Computed values

Q: What does r²SCAN+SOC give for Mg$_3$FePt$_4$ (space group P4/mmm, no. 123)?
A: The orbital moments (spins along c, Fe) is 0.075 μB and the orbital moments (spins along a, Fe) is 0.039 μB.

Task: estimate the r²SCAN+SOC result for LaCrAs$_2$ (space group R$\bar{3}$m, no. 166).
Answer: orbital moments (spins along c, Cr) -0.001 μB, orbital moments (spins along c, As) 0.002 μB, orbital moments (spins along a, Cr) -0.004 μB and orbital moments (spins along a, As) 0.002 μB

Task: estimate the r²SCAN+SOC result for V12FeSi3 (space group Pmmm).
Answer: orbital moments (spins along b, Fe) 0.027 μB and orbital moments (spins along c, Fe) 0.028 μB

Q: What does r²SCAN+SOC give for Hf$_2$Co$_2$Ag (space group P4/mbm, no. 127)?
A: The orbital moments (spins along c, Hf) is 0.008 μB, the orbital moments (spins along [110], Hf) is -0.003 μB and the orbital moments (spins along [110], Co) is 0.064 μB.

Q: What does r²SCAN+SOC give for Li$_2$CrO$_2$ (space group Immm, no. 71)?
A: The orbital moments (spins along c, Cr) is -0.012 μB.

Task: estimate the r²SCAN+SOC result for Hf$_2$Mn$_2$Ga (space group P4/mbm, no. 127).
Answer: orbital moments (spins along c, Hf) -0.033 μB, orbital moments (spins along c, Mn) -0.006 μB, orbital moments (spins along c, Ga) -0.009 μB, orbital moments (spins along [110], Hf) -0.025 μB and orbital moments (spins along [110], Ga) -0.002 μB

Task: estimate the r²SCAN+SOC result for Y$_2$Ni$_{15}$Ir$_2$ (space group R$\bar{3}$m, no. 166).
Answer: orbital moments (spins along c, Y) -0.014 μB, orbital moments (spins along c, Ir) 0.076 μB, orbital moments (spins along a, Y) -0.007 μB and orbital moments (spins along a, Ir) 0.127 μB

Task: estimate the r²SCAN+SOC result for GaCrF3 (space group P-1).
Answer: orbital moments (spins along [1 0.69 0.18], Cr) -0.031 μB and orbital moments (spins along [0.15 −0.06 1], Cr) -0.011 μB

Q: What does r²SCAN+SOC give for MnCr$_2$Se$_6$ (space group C2/m, no. 12)?
A: The orbital moments (spins along b, Mn) is 0.029 μB, the orbital moments (spins along b, Cr) is -0.010 μB, the orbital moments (spins along [0.48 0 1], Mn) is 0.026 μB and the orbital moments (spins along [0.48 0 1], Cr) is -0.006 μB.

Q: What does r²SCAN+SOC give for NiPd$_6$Ag$_2$ (space group Fmmm, no. 69)?
A: The orbital moments (spins along [1 −0.03 0.77], Ni) is 0.075 μB and the orbital moments (spins along [1 −0.03 −0.15], Ni) is 0.079 μB.

Q: What does r²SCAN+SOC give for MnCoPtZn (space group F-43m)?
A: The orbital moments (spins along [1 −1 1], Mn) is 0.016 μB, the orbital moments (spins along [1 −1 1], Pt) is 0.019 μB, the orbital moments (spins along [110], Mn) is 0.025 μB and the orbital moments (spins along [110], Co) is 0.032 μB.

Task: estimate the r²SCAN+SOC result for ThFe5 (space group P6/mmm).
Answer: orbital moments (spins along a, Th) -0.073 μB